{"compound": "ordered Hg0.5Zn0.5O (11-20)", "space_group": "P3m1", "system": "5.1 Å thin film", "method": "DFT-PBE", "mean distance to the nearest neighbour [Å]": 1.921, "distance between the film's outermost nuclei [Å]": 3.759, "shortest distance between two atoms [Å]": 1.832}
{"compound": "FeCl2 (100)", "space_group": "P42/mnm", "system": "8.9 Å thin film", "method": "DFT-PBE", "remark": "not the ground state", "mean distance to the nearest neighbour [Å]": 2.416, "distance between the film's outermost nuclei [Å]": 8.337, "shortest distance between two atoms [Å]": 2.377}
{"compound": "rock-salt ZnO", "space_group": "Fm-3m", "system": "(110) surface, 9.0 Å film", "method": "DFT-r2SCAN", "mean distance to the nearest neighbour [Å]": 2.046, "distance between the film's outermost nuclei [Å]": 7.450, "shortest distance between two atoms [Å]": 2.023}
{"compound": "delta-WN (11-20)", "system": "7.2 Å thin film", "method": "DFT-PBE", "mean distance to the nearest neighbour [Å]": 2.143, "distance between the film's outermost nuclei [Å]": 5.605, "shortest distance between two atoms [Å]": 2.105}
{"compound": "MoAs2 (100)", "space_group": "C2/m", "system": "7.9 Å thin film", "method": "DFT-r2SCAN", "mean distance to the nearest neighbour [Å]": 2.564, "distance between the film's outermost nuclei [Å]": 6.194, "shortest distance between two atoms [Å]": 2.516}
{"compound": "bulk Janus 3R-MoSSe", "system": "atomically thin sheet, 4 layers thick", "method": "PBE+D3(BJ)", "mean distance to the nearest neighbour [Å]": 2.445, "height between the outermost atoms [Å]": 21.74, "mean spacing of the layers [Å]": 6.165}
{"compound": "RbInTe2", "system": "(101) slab, thickness ~8 Å, K replacing the outermost Rb atoms", "method": "DFT-PBEsol", "mean distance to the nearest neighbour [Å]": 2.936, "height between the outermost atoms [Å]": 6.644, "distance from a replaced site to the nearest atom of the rest of the film [Å]": 3.542}
{"compound": "L10 NiPt (110)", "space_group": "P4/mmm", "system": "11.5 Å thin film", "method": "DFT-PBE", "mean distance to the nearest neighbour [Å]": 2.607, "distance between the film's outermost nuclei [Å]": 9.560, "shortest distance between two atoms [Å]": 2.576}
{"compound": "SnGeSb2Te5 (010)", "space_group": "Cm", "system": "9.1 Å thin film", "method": "DFT-PBEsol", "mean distance to the nearest neighbour [Å]": 2.862, "distance between the film's outermost nuclei [Å]": 6.747, "shortest distance between two atoms [Å]": 2.721}
{"compound": "NaHg2", "space_group": "P6/mmm", "system": "(11-20) surface, 10.3 Å film", "method": "DFT-PBE", "mean distance to the nearest neighbour [Å]": 3.140, "distance between the film's outermost nuclei [Å]": 8.175, "shortest distance between two atoms [Å]": 2.988}
{"compound": "rocksalt LuSe (110)", "space_group": "Fm-3m", "system": "9.8 Å thin film", "method": "DFT-PBEsol", "mean distance to the nearest neighbour [Å]": 2.739, "distance between the film's outermost nuclei [Å]": 8.078, "shortest distance between two atoms [Å]": 2.682}
{"compound": "Zn2HfSnO6", "space_group": "P21/c", "system": "(010) surface, 10.7 Å film", "method": "DFT-PBEsol", "mean distance to the nearest neighbour [Å]": 1.976, "distance between the film's outermost nuclei [Å]": 10.54, "shortest distance between two atoms [Å]": 1.880}
{"compound": "B3As2Sb", "space_group": "Imm2", "system": "(100) surface, 6.9 Å film", "method": "DFT (LDA)", "mean distance to the nearest neighbour [Å]": 2.050, "distance between the film's outermost nuclei [Å]": 5.693, "shortest distance between two atoms [Å]": 2.000}
{"compound": "W2CO", "space_group": "P3m1", "system": "(11-20) surface, 5.9 Å film", "method": "DFT-PBEsol", "mean distance to the nearest neighbour [Å]": 1.962, "distance between the film's outermost nuclei [Å]": 4.752, "shortest distance between two atoms [Å]": 1.885}
{"compound": "rutile MgF2", "space_group": "P42/mnm", "system": "(110) surface, 9.8 Å film", "method": "DFT-PBEsol", "mean distance to the nearest neighbour [Å]": 1.949, "distance between the film's outermost nuclei [Å]": 9.117, "shortest distance between two atoms [Å]": 1.902}
{"compound": "TiW2CN2 (11-20)", "space_group": "P-6m2", "system": "7.2 Å thin film", "method": "DFT-PBEsol", "mean distance to the nearest neighbour [Å]": 2.071, "distance between the film's outermost nuclei [Å]": 5.558, "shortest distance between two atoms [Å]": 1.960}